Computed values

ruthenium–antimony neutral-atom pair in isolation, spin treatment: unrestricted, state: lowest found | scalar-relativistic LDA (remark: unlike r2SCAN's) | net number of unpaired spins (1.2 Å apart): 1